Computed values

gas-phase dissociative ionization e⁻ + ZnH(iPr) → Zn(iPr)⁺ + H + 2 e⁻
functional: r²SCAN-D4//ωB97X-D3(BJ)
remark: not checked against measurements
thermochemical threshold energy at 0 K: 9.97 eV

the aqueous conversion of [In(C6H4O2)(OH)(H2O)3] (octahedral, singlet, ligand bound by 2 phenolic O) to [In(C6H4O2)(OH)(H2O)2] (trigonal bipyramidal, singlet, ligand bound by 2 phenolic O), balanced by liquid water; ligand, in any protonation state: catecholate
functional: LC-ωPBE-D3(BJ)/SMD//B3LYP-D4 with no outer waters
remark: not checked against measurements
standard Gibbs energy change at 25 °C: 9.7 kJ/mol

gas-phase dissociative ionization e⁻ + InCl2(SMe) → InCl(SMe)⁺ + Cl + 2 e⁻
functional: r²SCAN-D4//ωB97X-D3(BJ)
remark: not checked against measurements
thermochemical threshold energy at 0 K: 11.19 eV

boron nitride (BN) (space group F-43m, #216), defect pair of oxygen substituting for nitrogen and hydrogen in an interstitial position, charge 0, atom: B with 1 H at 1.11 Å and 3 N at 1.54 Å, 1.1 Å from the defect
functional: r²SCAN ΔSCF
remark: such values missed their lab check, which had only other elements
core-level B 1s binding-energy shift (relative to the perfect crystal): -1.53 eV
initial-state part of the B 1s shift (relative to the perfect crystal): -1.18 eV
final-state (screening) part of the B 1s shift (relative to the perfect crystal): -0.35 eV

4H-carborundum (space group P63mc, #186), carbon–silicon divacancy, on the hexagonal site of Si and the quasi-cubic site of C, net spin 2 μB at charge 0 and 1 μB at charge -1, in a metastable form at charge -1
functional: DFT (r2SCAN)
remark: the spin is unsure; such energies were too low in their lab check
vertical emission energy if radiative (electron capture at charge 0): 0.68 eV
vertical photoionization energy (electron release from charge -1): 1.28 eV
vertical emission energy if radiative (hole capture at charge -1): 1.33 eV
vertical photoionization energy (hole release from charge 0): 1.92 eV

O vacancy near the amorphous Al2O3/amorphous SiO2 interface, 0.1 Å into the amorphous SiO2 from interface 2, at a site bonded to 1 Al + 1 Si
functional: HISS
remark: one site in one model; shallow levels aren't counted; a nearby site is lower; a lower state of another sort isn't counted; includes a wider rearrangement of the stack
stable charge with the Fermi level at the VBM of amorphous Al2O3: 2 e
stable charge with the Fermi level at the CBM of amorphous Al2O3: 0.00 e

bare GaAs(110), etch step (*AsF)(*F)GaF2 → the surface without it + GaF3(g) (GaF3 leaving; once the site has reacted with 3 F2), 1.35 nm² cell
functional: r²SCAN+rVV10
remark: the saddle covers only part of the step
zero-point correction to the activation barrier: -0.01 eV

the reaction Si2Cl6* → 2 SiCl3* on Si-terminated TaSi2(10-12)
functional: harmonic transition-state theory on RPBE//rev-vdW-DF2
remark: a lower path, on which other bonds change too, may exist; DFT didn't follow the whole path
log10 of the backward rate constant in s⁻¹ (300 °C, per site at unit coverages): -5.1
log10 of the reaction probability per collision from the gas (300 °C): -19.4

orthorhombic molybdenum digermanide, r2SCAN structure, axes b < a < c
functional: r²SCAN+SOC + Boltzmann transport with a constant mean free path
remark: not checked against measurements
transverse orbital magnetoresistance Δρ/ρ (averaged over three axes, with field times mean free path at 100 T nm): 2.8 %
transverse orbital magnetoresistance Δρ/ρ (averaged over three axes, with field times mean free path at 1000 T nm): 94 %
longitudinal orbital magnetoresistance Δρ/ρ (averaged over three axes, with field times mean free path at 100 T nm): 0.80 %
longitudinal orbital magnetoresistance Δρ/ρ (averaged over three axes, with field times mean free path at 1000 T nm): 13 %

InGaZnO4 in the amorphous state, O atom (bonded to 2 In, 1 Ga and 1 Zn; to 1 In, 1 Ga and 1 Zn without the defect; 3.30 Å from the defect) at interstitial H (charge -1; as a hydroxyl; nearest metals Ga at 2.2 Å, Zn at 2.4 Å, Ga at 2.4 Å, In at 2.9 Å and Ga at 3.0 Å)
functional: LAK on r²SCAN geometries
remark: such values missed their lab check; a learned potential made the glass; metals trap two of the electrons, and in HSE06 such forms are almost never as stable as charge +1; includes a lasting rearrangement of the glass
quadrupole coupling C_Q of ¹⁷O: 2.09 MHz

gas-phase dissociative ionization e⁻ + W(O)Me2 → W(O)Me + CH3⁺ + 2 e⁻
functional: B2GP-PLYP-D3(BJ)//ωB97X-D3(BJ)
remark: not checked against measurements; a ground state's spin is unsure
thermochemical threshold energy at 0 K: 13.06 eV

gaseous Mo(PhMe)2
functional: PBE0-D3(BJ)
dipole moment: 0.43 D
HOMO energy: -4.03 eV
calculated HOMO-LUMO gap: 3.51 eV
zero-point energy: 680.6 kJ/mol
standard entropy at 298 K: 462 J/(mol K)